Relaxed structures from a DFT study of these cases:
- Fe on Ga's site with added H near the interface of amorphous SiO2 on amorphous InGaZnO4
- Fe on Ga's site near the interface of amorphous SiO2 on amorphous InGaZnO4

They can include metastable forms and reference structures, such as a clean host or a free molecule. Learned potentials proposed many of the starting structures, and made any amorphous part.

A periodic cell (FeGa19HIn20O150Si35Zn20, charge +3, net moment 1 μB), relaxed in r2SCAN:
246
Lattice="11 0 0 0 11 0 0 0 26.3236" pbc="T T T"
Si 9.351 10.064 0.099
O 4.747 10.278 0.139
O 7.659 9.97 0.243
O 9.864 0.519 0.419
Zn 8.949 2.105 0.39
O 6.792 1.9 0.458
Zn 0.485 5.824 0.509
O 1.594 7.484 0.498
O 4.711 3.7 0.62
Ga 6.299 0.154 0.731
O 2.168 2.503 0.74
O 2.082 10.393 0.826
In 5.424 5.783 0.896
O 9.579 6.044 0.961
O 6.627 7.475 1.141
O 10.053 9.041 1.173
In 8.622 7.596 1.808
Ga 0.951 8.759 1.837
O 9.195 3.286 1.933
Zn 3.042 3.877 1.948
O 1.147 4.777 2.137
In 1.894 0.999 2.179
O 6.045 10.873 2.519
Ga 10.785 3.638 2.738
O 4.313 5.439 2.68
Zn 4.619 9.436 2.652
O 2.751 8.492 2.818
Zn 7.905 2.495 3.006
O 0.028 7.517 3.063
O 0.708 10.254 3.188
O 0.51 2.066 3.339
O 6.137 2.91 3.445
O 3.492 10.977 3.359
O 3.207 2.586 3.474
O 8.161 8.616 3.564
Zn 3.696 7.042 3.739
Ga 5.538 4.594 3.818
O 7.007 5.705 3.82
Zn 0.882 5.956 3.795
Zn 7.494 10.386 3.786
In 5.029 1.25 4.028
O 8.53 1.037 4.099
Ga 2.25 9.84 4.131
O 5.149 8.307 4.274
O 10.433 4.54 4.393
In 10.603 0.695 4.638
In 9.977 8.285 4.677
Zn 6.883 7.521 4.782
O 2.421 6.189 4.958
In 8.513 5.039 5.1
Ga 2.531 2.195 5.16
O 6.292 10.991 5.289
O 1.643 0.596 5.468
O 4.782 4.653 5.504
O 8.617 7.01 5.738
O 2.618 9.079 5.713
O 9.907 10.043 5.685
Zn 5.097 9.425 5.949
O 4.208 1.863 5.95
O 7.436 3.492 6.1
O 0.207 7.21 6.071
In 7.842 1.303 6.21
Zn 10.847 3.658 6.239
O 9.976 1.915 6.336
O 1.826 3.569 6.269
Ga 3.116 5.001 6.268
Ga 1.941 7.574 6.51
Ga 5.58 3.621 6.848
O 6.261 8.087 6.945
O 9.524 4.913 7.141
In 2.054 10.518 7.314
O 3.176 6.477 7.43
Ga 10.008 6.771 7.416
O 4.265 10.173 7.548
O 6.122 1.968 7.64
Zn 9.929 9.967 7.596
Ga 4.545 0.992 7.712
O 3.858 3.937 7.881
O 7.894 10.81 7.862
Ga 8.048 4.11 8.037
O 6.334 4.986 8.009
Zn 5.279 6.736 7.99
Ga 7.455 8.925 8.061
O 9.189 8.256 8.205
O 1.588 8.626 8.169
O 2.76 1.281 8.314
O 0.265 0.034 8.395
Zn 10.279 1.703 8.38
Ga 2.265 3.042 8.399
O 8.452 2.392 8.654
O 0.454 3.299 8.736
O 0.334 6.228 8.736
Ga 7.088 1.101 9.175
In 2.291 7.041 9.435
O 5.175 0.688 9.6
Ga 10.697 4.764 9.621
O 4.447 7.584 9.564
Zn 4.603 4.219 9.724
O 8.775 4.979 9.688
O 6.909 9.075 9.804
In 4.821 9.603 9.857
Zn 0.861 9.648 9.958
O 2.999 3.086 10.231
O 6.369 3.684 10.427
O 2.781 10.108 10.482
O 3.417 5.594 10.649
In 3.079 1.113 10.766
Fe 7.388 4.963 10.847
O 7.609 0.648 10.883
H 8.866 7.071 10.851
O 10.399 10.457 10.924
O 6.499 6.346 11.053
O 1.429 8.043 11.12
In 8.456 9.7 11.118
O 0.403 5.007 11.311
O 9.771 2.415 11.532
Ga 4.699 6.734 11.466
Zn 2.211 4.247 11.559
O 9.233 7.615 11.559
Ga 10.728 0.915 12.039
In 7.77 2.279 12.132
O 4.738 8.529 12.065
O 1.456 1.61 12.165
O 8.053 4.466 12.282
In 0.241 6.96 12.442
O 3.994 0.356 12.471
Zn 10.341 3.922 12.618
In 2.759 9.193 12.679
O 5.797 2.466 12.815
O 7.595 9.47 13.02
O 4.466 5.651 13.131
Si 4.962 1.175 13.45
O 9.908 0.015 13.512
O 2.3 4.276 13.506
O 2.171 7.003 13.481
Zn 8.502 7.799 13.575
Ga 5.766 9.121 13.61
O 10.185 5.568 13.671
O 10.38 8.367 13.785
O 1.351 10.174 13.801
Si 3.007 5.713 13.927
O 5.981 0.071 14.025
O 10.812 2.705 14.13
Zn 7.945 0.054 14.239
O 8.22 2.018 14.223
In 1.876 2.171 14.192
Si 10.838 9.854 14.235
In 5.203 3.906 14.337
O 6.569 7.516 14.253
O 4.06 2.106 14.474
O 4.084 9.183 14.55
Si 9.51 2.542 15.094
Si 9.765 5.472 15.239
O 6.518 4.997 15.295
O 8.59 6.601 15.435
O 3.475 5.563 15.488
Si 6.927 6.518 15.497
O 9.165 4.029 15.629
O 10.415 10.002 15.808
O 0.062 5.757 16.138
Si 4.014 9.582 16.139
O 1.791 1.96 16.174
O 9.795 1.533 16.317
O 7.929 10.771 16.427
O 5.418 10.31 16.476
O 2.768 10.519 16.511
Si 9.553 10.993 16.744
O 4.432 3.667 16.869
O 6.451 7.163 16.885
Si 3.55 5.037 17.043
O 4.036 8.264 17.065
Si 2.375 0.933 17.242
Si 6.532 0.108 17.281
O 6.218 1.705 17.259
O 2.056 4.821 17.594
Si 0.571 5.494 17.645
Si 5.164 7.397 17.84
Si 4.93 2.485 17.901
O 3.714 1.448 18.029
O 4.398 5.978 18.041
O 0.648 6.96 18.313
O 9.854 10.72 18.286
O 1.279 0.689 18.398
O 10.552 4.54 18.457
O 6.615 10.582 18.801
Si 10.873 0.645 19.17
O 5.773 8.087 19.181
O 10.089 2.054 19.282
O 5.36 3.144 19.311
O 2.662 8.102 19.606
Si 10.342 3.571 19.74
Si 1.227 7.364 19.754
Si 5.934 9.569 19.874
O 4.409 9.96 20.271
O 3.154 3.945 20.43
O 0.235 8.38 20.523
O 0.132 0.016 20.622
O 0.678 3.519 20.628
Si 4.743 3.849 20.631
O 1.442 6.018 20.609
O 9.118 4.116 20.675
O 5.263 5.374 20.828
Si 3.383 8.856 20.852
Si 1.815 4.533 21.092
O 6.758 9.652 21.252
Si 0.641 9.697 21.392
O 4.106 7.694 21.745
O 2.238 9.644 21.676
O 5.067 2.998 21.966
Si 5.03 6.404 22.057
Si 8.867 3.948 22.263
O 6.5 6.926 22.428
O 7.62 2.98 22.554
O 1.951 4.616 22.698
Si 6.814 10.322 22.747
O 6.135 0.791 22.798
O 8.93 7.987 22.831
O 10.928 9.687 22.824
O 10.251 3.443 22.932
Si 6.174 2.385 22.966
O 8.558 5.369 23.048
O 8.402 10.557 23.044
Si 7.875 6.847 23.221
O 4.386 5.545 23.304
Si 9.473 9.41 23.41
Si 2.947 5.034 23.883
O 6.136 9.385 23.86
O 5.815 2.797 24.514
Si 10.632 3.449 24.503
O 2.37 6.333 24.689
O 0.78 2.353 24.808
O 3.022 3.699 24.831
O 7.6 6.908 24.835
O 9.65 9.354 25.009
O 10.939 4.924 25.149
O 2.868 9.079 25.072
O 3.016 0.909 25.172
O 9.16 3.171 25.19
Si 2.278 2.367 25.436
In 8.742 5.247 25.596
In 6.21 8.427 25.614
Si 2.781 7.555 25.671
Si 3.159 10.452 25.915
Si 5.992 3.186 26.073
O 4.333 7.245 26.146
O 6.904 4.537 26.28

A periodic cell (FeGa19HIn20O150Si35Zn20, charge +4, net moment 2 μB), relaxed in r2SCAN:
246
Lattice="11 0 0 0 11 0 0 0 26.3236" pbc="T T T"
Si 9.342 10.053 0.118
O 4.715 10.252 0.194
O 7.65 9.949 0.259
Zn 8.946 2.088 0.382
O 9.85 0.5 0.492
O 6.785 1.882 0.453
Zn 0.475 5.802 0.51
O 1.589 7.456 0.493
O 4.704 3.679 0.625
Ga 6.29 0.139 0.73
O 2.151 2.476 0.751
O 2.041 10.354 0.83
In 5.414 5.765 0.885
O 9.568 6.022 0.976
O 6.598 7.471 1.154
O 10.047 9.011 1.175
In 8.595 7.58 1.798
Ga 0.943 8.743 1.806
O 9.222 3.252 1.943
Zn 3.054 3.848 1.941
O 1.16 4.757 2.139
In 1.875 0.97 2.179
O 6.046 10.881 2.527
Zn 4.625 9.432 2.612
Ga 10.804 3.619 2.748
O 4.333 5.42 2.688
O 2.774 8.463 2.795
Zn 7.92 2.477 3.006
O 0.062 7.508 3.064
O 0.707 10.233 3.211
O 0.55 2.064 3.393
O 3.474 10.967 3.358
O 3.229 2.585 3.487
O 6.166 2.895 3.481
O 8.177 8.616 3.566
Zn 3.736 7.027 3.723
Ga 5.563 4.583 3.821
O 7.025 5.707 3.833
Zn 0.916 5.943 3.774
Zn 7.491 10.382 3.783
In 5.019 1.244 4.024
O 8.548 1.026 4.122
Ga 2.268 9.777 4.098
O 5.165 8.313 4.268
O 10.454 4.527 4.403
In 10.611 0.681 4.654
In 9.998 8.285 4.658
Zn 6.898 7.525 4.78
O 2.445 6.19 4.957
In 8.539 5.048 5.099
Ga 2.514 2.185 5.152
O 6.297 10.993 5.293
O 1.609 0.61 5.534
O 4.808 4.644 5.513
O 8.643 7.02 5.75
O 2.645 9.081 5.71
O 9.948 10.024 5.714
O 4.179 1.817 5.948
Zn 5.111 9.428 5.94
O 7.472 3.509 6.127
O 0.227 7.228 6.069
In 7.833 1.311 6.203
Zn 10.859 3.647 6.235
O 1.843 3.568 6.29
Ga 3.14 4.997 6.264
O 9.984 1.895 6.387
Ga 1.965 7.563 6.476
Ga 5.624 3.658 6.873
O 6.275 8.096 6.951
O 9.557 4.921 7.145
In 2.086 10.515 7.304
O 3.183 6.484 7.428
Ga 10.02 6.786 7.401
O 6.125 1.975 7.625
Zn 9.927 9.973 7.6
O 4.285 10.172 7.561
Ga 4.546 1.002 7.687
O 3.887 3.942 7.88
O 7.909 10.819 7.869
Ga 8.083 4.136 8.049
O 6.37 5.016 8.029
Zn 5.296 6.753 8.001
Ga 7.468 8.931 8.066
O 9.204 8.262 8.228
O 1.578 8.67 8.168
O 2.751 1.269 8.327
Zn 10.246 1.755 8.419
Ga 2.28 3.046 8.373
O 0.197 0.042 8.536
O 8.43 2.417 8.694
O 0.474 3.298 8.746
O 0.365 6.249 8.724
Ga 7.087 1.103 9.168
In 2.302 7.037 9.417
O 5.186 0.705 9.598
Ga 10.732 4.782 9.607
O 4.437 7.593 9.562
Zn 4.589 4.258 9.734
O 8.839 4.975 9.703
O 6.914 9.09 9.809
In 4.825 9.607 9.834
Zn 0.922 9.627 9.94
O 3.009 3.106 10.212
O 6.337 3.751 10.465
O 2.8 10.131 10.482
In 3.132 1.138 10.744
O 3.394 5.612 10.667
Fe 7.41 5.008 10.848
H 8.946 7.167 10.751
O 7.639 0.658 10.879
O 10.464 10.515 10.89
O 6.437 6.342 11.062
O 1.435 8.07 11.101
In 8.437 9.72 11.147
O 0.422 5.03 11.306
O 9.778 2.467 11.48
Ga 4.666 6.74 11.501
O 9.256 7.677 11.512
Zn 2.211 4.228 11.568
Ga 10.787 1.04 12.028
O 1.509 1.683 12.147
In 7.778 2.305 12.115
O 4.736 8.539 12.074
O 8.086 4.495 12.275
In 0.266 6.964 12.421
O 3.996 0.373 12.469
Zn 10.333 3.963 12.603
In 2.782 9.231 12.684
O 5.82 2.47 12.838
O 7.596 9.456 13.049
O 4.454 5.647 13.15
O 9.885 10.949 13.294
Si 4.969 1.183 13.452
O 2.275 4.297 13.521
O 2.177 7.023 13.464
Zn 8.505 7.783 13.588
Ga 5.753 9.105 13.631
O 10.19 5.594 13.659
O 10.39 8.358 13.758
O 1.337 10.216 13.751
Si 2.996 5.729 13.94
O 5.966 0.058 14.022
O 10.801 2.647 14.067
Si 10.826 9.862 14.148
O 8.25 1.965 14.192
In 1.897 2.207 14.204
Zn 7.911 0.037 14.253
O 6.56 7.501 14.251
In 5.193 3.914 14.373
O 4.065 2.112 14.476
O 4.069 9.186 14.56
Si 9.515 2.537 15.068
Si 9.769 5.485 15.229
O 6.537 4.99 15.3
O 8.591 6.611 15.429
O 3.457 5.59 15.5
Si 6.923 6.516 15.505
O 9.165 4.03 15.559
O 10.335 10.085 15.683
O 0.058 5.744 16.139
O 1.77 1.97 16.175
Si 4.001 9.592 16.153
O 9.785 1.569 16.321
O 7.909 10.798 16.426
O 5.404 10.329 16.474
O 2.751 10.533 16.505
Si 9.531 0.025 16.722
O 4.429 3.683 16.851
O 6.44 7.167 16.884
Si 3.539 5.049 17.052
O 4.031 8.278 17.079
Si 2.367 0.947 17.244
Si 6.511 0.124 17.294
O 6.212 1.722 17.255
O 2.048 4.813 17.598
Si 0.559 5.478 17.654
Si 4.925 2.505 17.897
Si 5.158 7.404 17.851
O 3.711 1.465 18.014
O 4.391 5.986 18.047
O 9.884 10.7 18.236
O 0.628 6.942 18.324
O 1.281 0.708 18.406
O 10.539 4.51 18.446
O 6.596 10.591 18.809
Si 10.868 0.634 19.161
O 5.778 8.089 19.184
O 10.061 2.03 19.273
O 5.352 3.167 19.301
O 2.645 8.069 19.622
Si 10.329 3.546 19.736
Si 1.205 7.34 19.77
Si 5.917 9.571 19.883
O 4.385 9.946 20.264
O 3.146 3.951 20.421
O 0.214 8.36 20.534
O 0.673 3.482 20.613
Si 4.735 3.858 20.63
O 1.401 5.99 20.623
O 0.11 10.991 20.605
O 9.115 4.104 20.674
O 5.257 5.381 20.833
Si 3.365 8.841 20.858
Si 1.797 4.506 21.092
O 6.735 9.652 21.264
Si 0.622 9.683 21.392
O 2.219 9.634 21.675
O 4.096 7.691 21.761
O 5.058 2.999 21.959
Si 5.018 6.399 22.07
Si 8.861 3.942 22.263
O 6.484 6.922 22.46
O 7.61 2.98 22.554
O 1.939 4.573 22.699
O 6.116 0.793 22.798
O 10.911 9.693 22.824
Si 6.794 10.325 22.757
O 10.244 3.433 22.931
O 8.915 7.989 22.85
Si 6.162 2.386 22.961
O 8.556 5.364 23.05
O 8.382 10.558 23.054
Si 7.869 6.84 23.232
O 4.369 5.525 23.305
Si 9.459 9.417 23.417
Si 2.932 5.004 23.881
O 6.112 9.401 23.882
O 5.803 2.796 24.512
Si 10.622 3.428 24.503
O 2.352 6.306 24.683
O 0.764 2.328 24.817
O 3.006 3.675 24.842
O 7.601 6.896 24.851
O 9.65 9.378 25.017
O 2.86 9.056 25.076
O 3.001 0.881 25.194
O 9.146 3.15 25.186
O 10.927 4.9 25.158
Si 2.263 2.342 25.443
In 8.738 5.228 25.599
In 6.199 8.406 25.611
Si 2.772 7.526 25.66
Si 3.138 10.422 25.928
Si 5.985 3.17 26.071
O 4.325 7.217 26.131
O 6.899 4.519 26.292

A periodic cell (FeGa19HIn20O150Si35Zn20, charge +4, net moment 4 μB), relaxed in r2SCAN:
246
Lattice="11 0 0 0 11 0 0 0 26.3236" pbc="T T T"
Si 9.341 10.053 0.118
O 4.714 10.251 0.196
O 7.65 9.948 0.26
Zn 8.944 2.088 0.382
O 9.848 0.5 0.494
O 6.784 1.881 0.451
Zn 0.475 5.801 0.51
O 1.589 7.455 0.493
O 4.703 3.679 0.624
Ga 6.289 0.138 0.729
O 2.15 2.475 0.751
O 2.039 10.352 0.829
In 5.413 5.765 0.885
O 9.568 6.021 0.978
O 6.598 7.471 1.154
O 10.046 9.01 1.175
In 8.595 7.579 1.798
Ga 0.943 8.743 1.805
O 9.222 3.253 1.942
Zn 3.054 3.847 1.941
O 1.16 4.756 2.139
In 1.875 0.969 2.179
O 6.046 10.881 2.527
Zn 4.625 9.432 2.611
Ga 10.804 3.618 2.748
O 4.333 5.419 2.689
O 2.775 8.462 2.794
Zn 7.921 2.477 3.006
O 0.063 7.507 3.064
O 0.707 10.232 3.211
O 0.548 2.063 3.392
O 3.474 10.966 3.357
O 3.228 2.584 3.487
O 6.166 2.895 3.48
O 8.177 8.616 3.566
Zn 3.737 7.027 3.724
Ga 5.563 4.583 3.821
O 7.025 5.707 3.834
Zn 0.916 5.943 3.774
Zn 7.491 10.382 3.782
In 5.018 1.243 4.023
O 8.548 1.026 4.122
Ga 2.268 9.775 4.096
O 5.165 8.313 4.267
O 10.455 4.527 4.403
In 10.611 0.681 4.655
In 9.999 8.285 4.657
Zn 6.899 7.526 4.78
O 2.446 6.19 4.957
In 8.539 5.049 5.099
Ga 2.514 2.185 5.152
O 6.297 10.993 5.292
O 1.608 0.61 5.535
O 4.809 4.643 5.513
O 8.644 7.02 5.749
O 2.645 9.082 5.71
O 9.947 10.024 5.713
O 4.178 1.815 5.947
Zn 5.112 9.428 5.941
O 7.472 3.51 6.127
O 0.228 7.228 6.069
In 7.833 1.311 6.203
Zn 10.86 3.646 6.235
O 1.844 3.569 6.29
Ga 3.14 4.997 6.265
O 9.984 1.895 6.387
Ga 1.965 7.563 6.476
Ga 5.625 3.659 6.874
O 6.276 8.096 6.951
O 9.558 4.921 7.145
In 2.086 10.515 7.304
O 3.184 6.484 7.428
Ga 10.021 6.787 7.401
O 6.125 1.975 7.624
Zn 9.927 9.973 7.599
O 4.285 10.172 7.561
Ga 4.546 1.001 7.687
O 3.887 3.942 7.881
O 7.909 10.819 7.869
Ga 8.084 4.136 8.05
O 6.372 5.017 8.028
Zn 5.297 6.753 8.002
Ga 7.468 8.931 8.066
O 9.205 8.262 8.228
O 1.579 8.67 8.168
O 2.751 1.269 8.327
Zn 10.246 1.755 8.419
Ga 2.28 3.046 8.373
O 0.197 0.042 8.535
O 8.43 2.417 8.694
O 0.474 3.298 8.746
O 0.366 6.249 8.724
Ga 7.087 1.104 9.168
In 2.302 7.037 9.417
O 5.186 0.705 9.598
Ga 10.732 4.782 9.607
O 4.437 7.593 9.562
Zn 4.588 4.258 9.735
O 8.84 4.975 9.703
O 6.914 9.09 9.81
In 4.825 9.607 9.834
Zn 0.923 9.627 9.94
O 3.008 3.106 10.213
O 6.336 3.751 10.464
O 2.8 10.131 10.482
In 3.133 1.138 10.745
O 3.394 5.612 10.668
H 8.947 7.168 10.749
Fe 7.41 5.008 10.847
O 7.64 0.658 10.879
O 10.464 10.517 10.888
O 6.437 6.342 11.062
O 1.435 8.071 11.101
In 8.437 9.721 11.147
O 0.422 5.03 11.307
O 9.78 2.468 11.48
Ga 4.667 6.74 11.501
O 9.257 7.677 11.511
Zn 2.211 4.228 11.569
Ga 10.788 1.04 12.028
O 1.51 1.684 12.147
In 7.779 2.305 12.116
O 4.736 8.539 12.075
O 8.084 4.495 12.275
In 0.266 6.964 12.42
O 3.997 0.373 12.469
Zn 10.334 3.963 12.603
In 2.783 9.231 12.684
O 5.822 2.47 12.839
O 7.596 9.456 13.049
O 4.454 5.646 13.15
O 9.886 10.949 13.292
Si 4.97 1.183 13.453
O 2.275 4.298 13.522
O 2.178 7.024 13.463
Zn 8.506 7.782 13.586
Ga 5.753 9.105 13.632
O 10.189 5.595 13.659
O 10.39 8.358 13.757
O 1.337 10.216 13.751
Si 2.996 5.729 13.941
O 5.966 0.058 14.023
O 10.802 2.647 14.067
Si 10.826 9.862 14.147
O 8.251 1.964 14.192
In 1.898 2.207 14.204
O 6.561 7.499 14.249
Zn 7.911 0.036 14.254
In 5.195 3.914 14.371
O 4.066 2.113 14.476
O 4.071 9.185 14.562
Si 9.516 2.537 15.068
Si 9.769 5.485 15.229
O 6.536 4.992 15.304
O 8.591 6.611 15.431
O 3.457 5.592 15.501
Si 6.924 6.517 15.505
O 9.164 4.03 15.558
O 10.334 10.086 15.681
O 0.06 5.741 16.138
O 1.771 1.971 16.175
Si 4.001 9.592 16.154
O 9.786 1.569 16.322
O 7.909 10.799 16.428
O 5.404 10.329 16.475
O 2.751 10.533 16.505
Si 9.531 0.025 16.722
O 4.428 3.684 16.851
O 6.441 7.172 16.882
Si 3.54 5.051 17.052
O 4.031 8.279 17.082
Si 2.368 0.947 17.244
Si 6.511 0.125 17.295
O 6.212 1.723 17.256
O 2.049 4.816 17.599
Si 0.559 5.478 17.654
Si 4.925 2.506 17.896
Si 5.16 7.405 17.851
O 3.712 1.465 18.014
O 4.394 5.986 18.046
O 9.886 10.699 18.236
O 0.624 6.942 18.322
O 1.282 0.709 18.406
O 10.541 4.508 18.445
O 6.594 10.592 18.81
Si 10.869 0.634 19.161
O 5.779 8.088 19.185
O 10.06 2.029 19.273
O 5.351 3.168 19.301
O 2.642 8.064 19.623
Si 10.331 3.545 19.736
Si 1.199 7.34 19.77
Si 5.916 9.571 19.884
O 4.383 9.943 20.263
O 3.147 3.963 20.421
O 0.211 8.363 20.532
O 0.676 3.479 20.612
Si 4.736 3.861 20.63
O 1.389 5.989 20.623
O 0.112 10.993 20.605
O 9.117 4.104 20.673
O 5.266 5.381 20.836
Si 3.363 8.838 20.858
Si 1.795 4.508 21.092
O 6.732 9.652 21.266
Si 0.621 9.684 21.392
O 2.218 9.632 21.675
O 4.094 7.688 21.761
O 5.055 2.998 21.957
Si 5.019 6.398 22.071
Si 8.86 3.943 22.261
O 6.482 6.926 22.466
O 7.607 2.982 22.551
O 1.937 4.574 22.699
O 6.115 0.795 22.799
O 10.91 9.694 22.824
Si 6.793 10.326 22.759
O 10.243 3.432 22.931
O 8.915 7.99 22.851
Si 6.16 2.388 22.96
O 8.556 5.365 23.048
O 8.381 10.559 23.054
Si 7.87 6.84 23.233
O 4.368 5.522 23.305
Si 9.459 9.418 23.417
Si 2.932 5.002 23.881
O 6.111 9.404 23.885
O 5.802 2.8 24.511
Si 10.62 3.427 24.502
O 2.352 6.304 24.683
O 0.762 2.326 24.817
O 3.005 3.673 24.84
O 7.604 6.896 24.853
O 9.65 9.38 25.017
O 2.86 9.054 25.076
O 3 0.879 25.193
O 9.145 3.149 25.186
O 10.926 4.899 25.159
Si 2.261 2.34 25.442
In 8.738 5.227 25.601
In 6.2 8.405 25.61
Si 2.772 7.524 25.66
Si 3.137 10.421 25.928
Si 5.984 3.17 26.071
O 4.326 7.217 26.13
O 6.899 4.519 26.293

A periodic cell (FeGa19HIn20O150Si35Zn20, charge +1, net moment 1 μB), relaxed in r2SCAN:
246
Lattice="11 0 0 0 11 0 0 0 26.3236" pbc="T T T"
O 6.879 4.559 0.016
Si 9.322 10.103 0.113
O 4.729 10.295 0.095
O 7.629 9.989 0.182
O 6.718 1.909 0.416
O 9.77 0.567 0.49
O 1.546 7.479 0.518
Zn 8.839 2.167 0.606
O 4.636 3.772 0.577
Zn 0.45 5.79 0.583
Ga 6.274 0.171 0.718
O 2.137 2.521 0.72
O 2.067 10.428 0.804
In 5.405 5.819 0.93
O 9.547 6.029 1.005
O 6.651 7.487 1.157
O 10.005 9.043 1.168
In 8.641 7.585 1.907
Ga 0.904 8.743 1.883
Zn 3 3.896 1.951
In 1.853 1.019 2.173
O 9.063 3.241 2.194
O 1.063 4.756 2.214
O 6.038 10.823 2.486
Zn 4.581 9.416 2.641
O 4.296 5.438 2.682
O 2.678 8.479 2.829
Ga 10.691 3.641 2.891
O 10.949 7.499 3.098
O 0.7 10.276 3.134
O 6.008 2.887 3.172
O 3.477 10.956 3.303
O 0.484 2.065 3.394
O 3.148 2.565 3.415
Zn 7.856 2.514 3.466
Zn 3.648 7.024 3.729
O 8.171 8.591 3.674
Ga 5.552 4.552 3.783
Zn 7.389 10.326 3.842
O 7.014 5.669 3.914
Zn 0.799 5.933 3.901
In 5 1.248 3.966
Ga 2.22 9.868 4.139
O 8.543 0.859 4.237
O 5.118 8.268 4.205
O 10.351 4.558 4.532
In 10.618 0.627 4.662
Zn 6.829 7.461 4.814
In 9.968 8.201 4.804
O 2.41 6.169 4.961
Ga 2.494 2.227 5.114
O 6.148 10.953 5.259
O 1.725 0.567 5.387
In 8.398 4.992 5.384
O 4.763 4.621 5.452
O 7.28 3.206 5.605
O 2.631 9.034 5.697
O 10.581 9.861 5.791
O 4.199 1.908 5.878
O 8.588 7.01 5.866
Zn 5.022 9.384 5.894
O 0.213 7.03 6.145
O 1.814 3.57 6.244
O 10.07 1.861 6.337
Ga 3.128 4.955 6.263
In 7.888 1.257 6.351
Zn 10.811 3.664 6.375
Ga 1.938 7.53 6.506
Ga 5.638 3.531 6.713
O 6.175 7.982 6.847
In 1.93 10.484 7.232
O 9.393 4.829 7.333
O 3.187 6.431 7.417
Ga 10.023 6.648 7.537
O 4.236 10.144 7.539
O 8.104 10.496 7.47
Ga 4.452 0.973 7.581
O 6.072 1.853 7.582
Zn 9.972 9.863 7.637
O 6.471 4.947 7.727
O 3.916 3.891 7.863
Ga 7.491 8.777 7.86
Zn 5.285 6.607 7.957
O 2.707 1.238 8.194
O 1.641 8.594 8.203
O 9.207 8.135 8.307
Zn 10.289 1.661 8.369
Ga 2.318 3.006 8.417
O 8.419 2.277 8.455
O 0.278 10.983 8.482
O 0.496 3.251 8.721
Ga 7.913 4.128 8.674
O 0.405 6.123 8.786
Ga 6.761 1.511 9.354
In 2.321 6.929 9.417
O 4.44 7.56 9.508
O 6.827 9.074 9.573
O 5.012 0.703 9.665
Zn 4.772 4.055 9.745
Ga 10.724 4.672 9.687
In 4.751 9.59 9.653
O 6.55 3.319 9.941
Zn 0.926 9.594 9.968
O 8.921 4.83 10.059
O 3.083 3.008 10.208
O 3.568 5.517 10.587
O 6.47 6.105 10.659
O 2.865 10.069 10.716
O 7.629 0.745 10.796
In 8.319 9.762 10.8
In 3.162 1.087 10.911
O 10.315 10.284 10.86
O 1.434 7.961 11.107
O 0.601 4.934 11.321
Ga 4.825 6.711 11.348
O 9.825 2.455 11.407
Zn 2.422 4.226 11.537
Fe 7.882 5.97 11.588
O 9.096 7.118 11.605
In 7.796 2.664 11.724
Ga 10.63 0.844 11.832
O 1.323 1.535 11.968
O 4.796 8.459 12.066
O 5.814 2.544 12.433
In 0.319 6.813 12.434
Zn 10.649 3.777 12.588
O 7.681 4.61 12.616
H 7.183 6.705 12.651
In 2.756 8.947 12.719
O 7.625 9.41 12.737
O 3.68 1.076 12.986
O 4.641 5.669 13.104
O 9.953 0.013 13.407
O 2.28 6.84 13.413
Si 5.163 1.49 13.531
O 2.513 4.136 13.465
Ga 5.794 9.183 13.529
O 6.011 0.098 13.614
O 10.277 5.449 13.639
Zn 8.56 7.928 13.599
O 10.447 8.346 13.642
Zn 7.967 0.181 13.69
O 1.396 10.13 13.763
Si 3.189 5.58 13.919
In 1.967 1.971 13.979
O 8.268 2.095 13.956
In 5.955 4.131 14
O 10.915 2.65 14.127
Si 10.862 9.842 14.138
O 4.11 9.23 14.499
O 6.723 7.893 14.558
O 5.086 2.429 14.822
Si 9.513 2.513 14.944
Si 9.806 5.414 15.19
O 8.71 6.626 15.389
O 9.122 3.99 15.515
O 6.406 5.332 15.51
O 3.476 5.606 15.506
Si 7.069 6.749 15.678
O 10.355 9.953 15.687
O 2.162 1.966 15.95
O 0.085 5.649 16.124
Si 4.104 9.676 16.081
O 9.76 1.496 16.168
O 5.405 10.617 16.255
O 2.78 10.468 16.536
O 7.915 10.744 16.472
Si 9.523 10.967 16.641
Si 3.626 5.094 17.046
Si 2.509 0.97 17.142
O 4.449 3.726 17.073
O 6.744 7.317 17.147
O 4.332 8.424 17.061
Si 6.533 0.175 17.249
O 6.354 1.776 17.416
O 2.123 4.923 17.64
Si 0.608 5.491 17.639
Si 5.316 7.467 17.914
O 3.822 1.398 18.011
Si 4.997 2.508 17.96
O 4.477 6.096 17.997
O 1.292 0.931 18.201
O 9.963 10.739 18.165
O 0.586 6.987 18.265
O 10.607 4.534 18.482
O 6.465 10.505 18.721
Si 10.944 0.704 19.034
O 10.09 2.06 19.263
O 5.372 3.076 19.436
O 5.747 8.064 19.363
O 2.606 8.099 19.596
Si 1.156 7.38 19.713
Si 10.353 3.566 19.756
Si 5.867 9.601 19.914
O 4.337 9.959 20.327
O 0.298 0.035 20.45
O 3.133 4.025 20.417
O 0.164 8.401 20.48
O 1.331 6.024 20.565
O 0.667 3.505 20.683
Si 4.71 3.849 20.676
O 9.121 4.104 20.686
O 5.287 5.355 20.878
Si 3.33 8.817 20.865
Si 1.783 4.574 21.087
Si 0.61 9.723 21.322
O 6.72 9.788 21.265
O 4.048 7.65 21.749
O 2.177 9.567 21.712
O 4.941 3.011 22.038
Si 5.024 6.405 22.08
Si 8.819 3.971 22.271
O 6.481 6.978 22.437
O 7.526 3.049 22.529
O 1.939 4.712 22.683
O 10.821 9.83 22.706
Si 6.746 10.378 22.793
O 6.065 0.843 22.887
O 8.901 8.054 22.867
Si 6.099 2.441 23.003
O 10.15 3.423 23.005
O 8.546 5.419 23.013
O 8.326 10.621 23.11
Si 7.859 6.888 23.23
O 4.388 5.563 23.343
Si 9.435 9.496 23.416
Si 2.933 5.053 23.894
O 6.077 9.383 23.857
O 5.774 2.904 24.528
Si 10.562 3.433 24.575
O 2.368 6.334 24.73
O 0.731 2.343 24.813
O 2.971 3.688 24.786
O 7.583 6.921 24.841
O 9.713 9.467 25
O 2.985 0.919 25.138
O 2.826 9.08 25.077
O 10.9 4.921 25.18
O 9.126 3.165 25.328
Si 2.238 2.368 25.423
In 8.706 5.266 25.64
In 6.194 8.455 25.641
Si 2.749 7.569 25.708
Si 3.135 10.468 25.9
Si 5.943 3.227 26.1
O 4.305 7.29 26.197
